TiRhPdSe$_{4}$ (#8) | r²SCAN | reflectivity for light of wavelength 450 nm: 41 % | reflectivity for light of wavelength 550 nm: 48 % | reflectivity for light of wavelength 633 nm: 47 % | reflectivity for light of wavelength 650 nm: 49 %